Calculated properties

Calculations on the product complex of the gas-phase ligand exchange Cu(iPr-amd) + Al(C2H5)3 → Cu(C2H5) + Al(iPr-amd)(C2H5)2 (singlet; iPr-amd: N,N'-diisopropylacetamidinate) with PW6B95-D3(BJ)//ωB97X-D3(BJ) (remark: not checked against measurements) yield a ΔH(298 K) relative to separated reactants of -239.4 kJ/mol.
With PW6B95-D3(BJ)//ωB97X-D3(BJ), we obtain for an intermediate of the gas-phase oxidative addition Rh(EtCp) + H2S → RhH(EtCp)(SH) (triplet, with both the old and the new bonds) (remark: not checked against measurements) a ΔH(298 K) relative to separated reactants of -90.4 kJ/mol.
Calculations on the product complex for the gas-phase ligand-exchange reaction GaF3 + SiH2I2 → GaF2I + SiH2FI (singlet) with ωB97M-V//ωB97X-D3(BJ) (remark: not checked against measurements) yield a ΔH(298 K) relative to separated reactants of -161.0 kJ/mol.
Calculations on the product complex of the gas-phase ligand exchange Pt(CH3)2(cod) + AlI3 → Pt(CH3)(cod)I + Al(CH3)I2 (singlet; cod: 1,5-cyclooctadiene) with ωB97M-V//ωB97X-D3(BJ) (remark: not checked against measurements) yield a ΔH(298 K) relative to separated reactants of -117.8 kJ/mol.
Calculations on the product complex of the gas-phase ligand exchange MoO2(acac)2 + BCl3 → MoO2(acac)Cl + BCl2OC(CH3)(CHC(CH3)(O)) (singlet; acac: acetylacetonate) with r2SCAN-D4//ωB97X-D3(BJ) (remark: not checked against measurements) yield a ΔH(298 K) relative to separated reactants of -134.7 kJ/mol.
With ωB97M-V//ωB97X-D3(BJ), we obtain for the reactant complex of the gas-phase oxidative addition Pt(CH3)2 + SiHCl3 → PtH(SiCl3)(CH3)2 (singlet) (remark: not checked against measurements) a ΔH(298 K) relative to separated reactants of -73.5 kJ/mol.
With PBE0-D3(BJ)//ωB97X-D3(BJ), we obtain for the product complex of the gas-phase ligand exchange TaF5 + GeH4 → TaHF4 + GeH3F (singlet) (remark: not checked against measurements) a ΔH(298 K) relative to separated reactants of 75.1 kJ/mol.
With r2SCAN-D4//ωB97X-D3(BJ), we obtain for the pre-reaction complex of the gas-phase protolysis TaCl5 + CH3SH → Ta(CH3S)Cl4 + HCl (singlet) (remark: not checked against measurements) a ΔH(298 K) relative to separated reactants of -69.8 kJ/mol.
With ωB97M-V//ωB97X-D3(BJ), we obtain for an intermediate of the gas-phase protolysis Pt(CH3)2CpCl + HCl → Pt(CH3)CpCl2 + CH4 (singlet, whose only reacting bonds are the old Pt-C and the new H-C) (remark: not checked against measurements) a ΔH(298 K) relative to separated reactants of 133.6 kJ/mol.
With PBE0-D3(BJ)//ωB97X-D3(BJ), we obtain for the reactant adduct in the vapor-phase ligand-exchange step WOF4 + SiH2I2 → WOF3I + SiH2FI (singlet) (remark: not checked against measurements) a ΔH(298 K) relative to separated reactants of -23.4 kJ/mol.
With ωB97M-V//ωB97X-D3(BJ), we obtain for the pre-reaction complex of the gas-phase protolysis Ti(OH)2F2 + H2O → Ti(OH)3F + HF (singlet) (remark: not checked against measurements) a ΔH(298 K) relative to separated reactants of -40.4 kJ/mol.
Calculations on the pre-reaction complex of the gas-phase protolysis WO(OH)Cl3 + H2O → WO(OH)2Cl2 + HCl (singlet) with PBE0-D3(BJ)//ωB97X-D3(BJ) (remark: not checked against measurements) yield a ΔH(298 K) relative to separated reactants of -62.6 kJ/mol.